First-principles data

Within r2SCAN meta-GGA, Ti4MnCo [P4/mmm] is found to have a local magnetic moment on Mn of 3.56 Bohr magnetons and a local magnetic moment on Co of 1.21 Bohr magnetons. FeCoSn4 [I422] was studied in r2SCAN meta-GGA, where its local magnetic moment on Sn equals 0.00 Bohr magnetons. MnV3(PO4)4 [Pm] was studied in r2SCAN+U, where its local magnetic moment on Mn equals 3.97 Bohr magnetons. Rb2KMnH6 [Fm-3m] was studied in r2SCAN meta-GGA, where its local magnetic moment on Mn equals 1.61 Bohr magnetons. CaMnCuAs2 [I-4m2] was studied in r2SCAN meta-GGA, where its local magnetic moment on Ca equals 0.05 Bohr magnetons, its local magnetic moment on Mn equals 3.77 Bohr magnetons and its local magnetic moment on As equals -0.07 Bohr magnetons. Sr2GdO4 [Pbam] was studied in r2SCAN meta-GGA, where its local magnetic moment on Gd equals 6.69 Bohr magnetons. Within r2SCAN meta-GGA, V3MoGa2C2 [P3m1] is found to have a local magnetic moment on Mo of 0.05 Bohr magnetons. RbAmPS4 [P21/m] was studied in r2SCAN+rVV10, where its local magnetic moment on Am equals 6.48 Bohr magnetons. TiFeGe [I4/mmm] was studied in r2SCAN meta-GGA, where its local magnetic moment on Ti equals -0.08 Bohr magnetons and its local magnetic moment on Fe equals 2.74 Bohr magnetons. Within r2SCAN+U, Ba2NiMnClF7 [P21/m] is found to have a local magnetic moment on Ni of -1.71 Bohr magnetons and a local magnetic moment on Mn of 4.17 Bohr magnetons. Rb4IrO6 [R-3c] was studied in r2SCAN meta-GGA, where its local magnetic moment on Ir equals 0.31 Bohr magnetons. MgMnRhPt [F-43m] was studied in r2SCAN meta-GGA, where its local magnetic moment on Mn equals 3.98 Bohr magnetons, its local magnetic moment on Rh equals 0.44 Bohr magnetons and its local magnetic moment on Pt equals 0.26 Bohr magnetons. Within r2SCAN+U, SrLaCrSnO6 [Pc] is found to have a local magnetic moment on Cr of 2.43 Bohr magnetons. WZn6 [Fm-3m] was studied in r2SCAN meta-GGA, where its local magnetic moment on W equals 0.13 Bohr magnetons. TlCrGeTe3 [P21/m] was studied in r2SCAN+rVV10, where its local magnetic moment on Cr equals 3.16 Bohr magnetons. MnPd5As [P4/mmm] was studied in r2SCAN meta-GGA, where its local magnetic moment on Mn equals 4.26 Bohr magnetons. MnVS4 [P2/m] was studied in r2SCAN+rVV10, where its local magnetic moment on Mn equals 3.08 Bohr magnetons and its local magnetic moment on V equals 1.18 Bohr magnetons. Within r2SCAN meta-GGA, La4Mg [I4/mmm] is found to have a local magnetic moment on Mg of -0.12 Bohr magnetons. Li3Mn2NpS6 [C2/m] was studied in r2SCAN meta-GGA, where its local magnetic moment on Mn equals 4.11 Bohr magnetons and its local magnetic moment on Np equals 2.98 Bohr magnetons. Within r2SCAN+rVV10, Rb4RhSbBr12 [P4/mmm] is found to have a local magnetic moment on Rh of 0.08 Bohr magnetons. Within r2SCAN meta-GGA, LaEuGe2O7 [C2] is found to have a local magnetic moment on Eu of 5.93 Bohr magnetons. Within r2SCAN meta-GGA, Na2Cr2TiSe6 [C2/m] is found to have a local magnetic moment on Cr of 2.91 Bohr magnetons and a local magnetic moment on Ti of 0.08 Bohr magnetons. Eu3WO6(BO3) [P63] was studied in r2SCAN meta-GGA, where its local magnetic moment on Eu equals 5.96 Bohr magnetons. Fe2Rh3 [I4/mmm] was studied in r2SCAN meta-GGA, where its local magnetic moment on Fe equals 3.42 Bohr magnetons.